Crystal & Symmetry & Theory & Energy of mixing from Ga4PSb3 and Al4PSb3 in the R3m structure [meV/atom] \\
\hline
Al5Ga3P2Sb6 & Pm & DFT (r2SCAN) & 10.32 \\